First-principles data

LAK gives Pd15P2 (R-3) (r2SCAN structure) a product ρλ of resistivity and mean free path (constant mean free path, along a) of 22.4 ×10⁻¹⁶ Ω m², a product ρλ of resistivity and mean free path (constant mean free path, along c) of 25.0 ×10⁻¹⁶ Ω m² and a product ρλ of resistivity and mean free path (constant mean free path, from the conductivity's mean over directions) of 23.2 ×10⁻¹⁶ Ω m².
DFT (PBEsol) predicts that the (Mg(Rh) + V(Rh)) complex in metallic rhodium (in the lowest form on its migration path) (remark: this method missed its lab check) has a lowest principal value of the elastic dipole (positive if it expands the crystal) of -6.3 eV, a middle principal value of the elastic dipole (positive if it expands the crystal) of -4.7 eV and a highest principal value of the elastic dipole (positive if it expands the crystal) of -2.8 eV.